- non-crystalline In-Zn oxide of metal composition In:Zn = 1:5, O atom (bonded to 3 Zn; to 4 Zn without the defect; 3.45 Å from the defect) at an O vacancy holding two H (charge +2; as one H on metal and a hydroxyl; the missing O was bonded to 4 Zn; nearest metals Zn at 1.7 Å, Zn at 2.0 Å, Zn at 2.2 Å, Zn at 2.6 Å and In at 3.1 Å): HSE06 on r2SCAN geometries (remark: such values missed their lab check; a learned potential made the glass; includes a lasting rearrangement of the glass) quadrupole coupling C_Q of ¹⁷O 3.29 MHz
- non-crystalline Ga-Zn oxide of metal composition Ga:Zn = 5:1, O atom (bonded to 2 Ga and 1 Zn at 1.82 to 2.05 Å), defect-free, quenched sample 4: DFT (r2SCAN) (remark: such values missed their lab check; a learned potential made the glass) quadrupole coupling C_Q of ¹⁷O 5.56 MHz, field-gradient asymmetry η 0.65
- amorphous In-Ga-Zn-O (In:Ga:Zn = 4:1:1), O atom (bonded to 4 In; 2.65 Å from the defect) at an O vacancy with one H 3.7 Å away (charge -1; as H on metal; the missing O was bonded to 4 In; the metals nearest to the vacant site are Ga at 1.7 Å, In at 1.7 Å, In at 1.8 Å, In at 3.2 Å and Zn at 3.6 Å): DFT (r2SCAN) (remark: such values missed their lab check; a learned potential made the glass; it may ionize in a larger cell; metals trap two of the electrons, and in HSE06 such forms are almost never as stable as charge +1) quadrupole coupling C_Q of ¹⁷O -1.66 MHz, field-gradient asymmetry η 0.38
- amorphous InGaZnO4 (cooled at 270 K/ps), O atom (bonded to 2 Ga and 2 Zn; 2.66 Å from the defect) at an O vacancy with one H 3.5 Å away (charge -1; as H on metal; the missing O was bonded to 1 In and 3 Zn; the metals nearest to the vacant site are In at 1.6 Å, In at 1.8 Å, Zn at 2.0 Å, Zn at 3.6 Å and In at 3.9 Å): LAK on r2SCAN geometries (remark: such values missed their lab check; a learned potential made the glass; metals trap two of the electrons, and in HSE06 such forms are almost never as stable as charge +1; includes a lasting rearrangement of the glass; the sign means little, as η is near 1) quadrupole coupling C_Q of ¹⁷O -2.42 MHz
- amorphous Ga-Zn oxide (Ga:Zn = 1:1), O atom (bonded to 1 Ga and 2 Zn at 1.80 to 1.94 Å) (the lower in coupling of 2 such), defect-free, quenched sample 7: DFT (r2SCAN) (remark: such values missed their lab check; a learned potential made the glass) quadrupole coupling C_Q of ¹⁷O 3.76 MHz, field-gradient asymmetry η 0.64
- amorphous In-Ga-Zn oxide (In:Ga:Zn = 2:1:1), O atom (bonded to 2 Ga and 2 Zn; 2.90 Å from the defect) at an O vacancy holding one H (charge -1; as H on metal; the missing O was bonded to 1 Ga and 2 Zn; nearest metals Zn at 1.6 Å, Ga at 1.6 Å, Zn at 2.6 Å, Zn at 2.7 Å and Zn at 3.4 Å): LAK on r2SCAN geometries (remark: such values missed their lab check; a learned potential made the glass; it may ionize in a larger cell; metals trap two of the electrons, and in HSE06 such forms are almost never as stable as charge +1) quadrupole coupling C_Q of ¹⁷O -2.06 MHz
- Ga<sub>2</sub>O<sub>3</sub> with an amorphous structure, O atom (bonded to 3 Ga at 1.85 to 2.09 Å), defect-free, quenched sample 6: DFT (r2SCAN) (remark: such values missed their lab check; a learned potential made the glass) quadrupole coupling C_Q of ¹⁷O 5.95 MHz, field-gradient asymmetry η 0.28
- amorphous In-Ga-Zn oxide (In:Ga:Zn = 5:1:3), O atom (neighbours Ga at 1.89 Å (which has 4 O), Zn at 1.92 Å (4 O), Zn at 2.04 Å (4 O); 3.27 Å from the defect) at interstitial H (charge -1; as H on metal; nearest metals In at 1.8 Å, In at 1.9 Å, Zn at 2.7 Å, Zn at 3.4 Å and In at 3.4 Å): LAK on r2SCAN geometries (remark: such values missed their lab check; a learned potential made the glass; usually not the lowest form at this charge; includes a lasting rearrangement of the glass) quadrupole coupling C_Q of ¹⁷O 3.87 MHz, field-gradient asymmetry η 0.51
- amorphous In-Ga-Zn-O (In:Ga:Zn = 1:2:1), O atom (bonded to 2 In and 2 Zn; 3.38 Å from the defect) at an O vacancy with one H 3.9 Å away (charge -1; as H on metal; the missing O was bonded to 1 In, 2 Ga and 1 Zn; the metals nearest to the vacant site are Ga at 1.8 Å, In at 2.0 Å, In at 2.2 Å, Zn at 2.5 Å and In at 3.2 Å): LAK on r2SCAN geometries (remark: such values missed their lab check; a learned potential made the glass; the structure isn't a minimum in HSE06; metals trap two of the electrons, and in HSE06 such forms are almost never as stable as charge +1; the sign means little, as η is near 1) quadrupole coupling C_Q of ¹⁷O -1.67 MHz
- non-crystalline In-Zn oxide of metal composition In:Zn = 1:1, O atom (bonded to 3 In and 1 Zn at 1.97 to 2.32 Å), defect-free, quenched sample 6: HSE06 on r2SCAN geometries (remark: such values missed their lab check; a learned potential made the glass) quadrupole coupling C_Q of ¹⁷O 2.56 MHz
- amorphous In-Ga-Zn-O (In:Ga:Zn = 1:3:6), O atom (bonded to 1 Ga and 3 Zn at 1.89 to 2.33 Å), defect-free, quenched sample 7: HSE06 on r2SCAN geometries (remark: such values missed their lab check; a learned potential made the glass) quadrupole coupling C_Q of ¹⁷O 2.56 MHz
- non-crystalline Ga-Zn oxide of metal composition Ga:Zn = 2:1, O atom (bonded to 3 Ga; 2.81 Å from the defect) at an O vacancy (charge 0; the missing O was bonded to 2 Ga and 1 Zn; nearest metals Zn at 1.6 Å, Ga at 1.7 Å, Ga at 2.4 Å, Ga at 3.1 Å and Ga at 3.2 Å): DFT (r2SCAN) (remark: such values missed their lab check; a learned potential made the glass) quadrupole coupling C_Q of ¹⁷O 5.72 MHz, field-gradient asymmetry η 0.76